DFT results

According to r2SCAN+SOC, MgPt5 [Cmmm] (+0.75% uniaxial strain along [100]) has a calculated electronic band gap of 0.0 eV.
At the B3PW91 level, cubic calcium difluoride [Fm-3m] (Immm starting geometry) shows a calculated electronic band gap of 9.7 eV. In experiments on it, the band gap is 11.8 eV (indirect).
According to MS-PBEl, trigonal HfCrSi<sub>2</sub>C<sub>4</sub> [P3m1] (lattice parameters set to HfMoSi<sub>2</sub>C<sub>4</sub> values) has a calculated electronic band gap of 0.0 eV.
At the PBEsol level, trigonal La<sub>2</sub>AgGa<sub>3</sub> [P3m1] (at 1.5 GPa) shows a calculated electronic band gap of 0.0 eV.
According to HSE06, monoclinic Cu<sub>2</sub>ZnSnS<sub>2</sub>Se<sub>2</sub> [C2] has a calculated electronic band gap of 1.0 eV.
According to HSE06, LuScV2O8 [I-4] has a calculated electronic band gap of 4.2 eV.
According to HSE06, rhombohedral ordered Ga<sub>0.4</sub>Al<sub>0.6</sub>P<sub>0.6</sub>As<sub>0.4</sub> [R3m] ((0001) biaxial strain, ε = +1%) has a calculated electronic band gap of 2.0 eV.
At the HSE12s level, tetragonal LaYP<sub>2</sub> [P4/mmm] shows a calculated electronic band gap of 0.0 eV.